First-principles data

* orthorhombic Ti6ZrHfSi8 (space group #65): DFT (PBEsol) (remark: doubtful: the cell and its end members may not have kept one structure) ΔE_mix vs. Pmmm HfTi3Si4 and Pmmm ZrTi3Si4 0.075 meV/atom